Calculated properties

[HSE06+D3] SO2 [P212121], +1.5% shear strain between [001] and [010]: calculated smallest direct gap = 4.777 eV, energy relative to the unstrained cell = 0.030 meV/atom, shear stress = 0.098 GPa